With PBEsol with a finer k-mesh on r²SCAN+rVV10 geometries, we obtain for a shorted capacitor of polar (Pca21) HfO2 (111) between Al(111) electrodes (6 cation planes thick, fcc Al strained to fit the film, abrupt single-domain model, polarization counted from cubic fluorite) (remark: the same calculation in r2SCAN+rVV10 missed its lab check; includes any change in the interface's bonding) a change in the electron barrier on polarization switching (pointing away from the electrode minus toward it) of -0.15 eV.